Simulation summary

HSE06 on r2SCAN geometries predicts that an O atom (bonded to 2 Ga and 1 Zn; 3.35 Å from the defect) at interstitial H (charge -1; as H on metal; nearest metals Ga at 1.6 Å, Ga at 2.0 Å, Ga at 2.8 Å, Zn at 3.3 Å and In at 3.4 Å) in low-density amorphous InGaZnO$_{4}$ (4.75 g/cm³) (remark: such values missed their lab check; a learned potential made the glass; usually not the lowest form at this charge) has a quadrupole coupling C_Q of ¹⁷O of 5.91 MHz.